Within VASP (PBEsol), Si with 3×10¹³ cm⁻³ Ga at +0.6% strain (remark: the next with an even envelope) is found to have a level spacing ΔE (ground to next level) of 30.0 meV.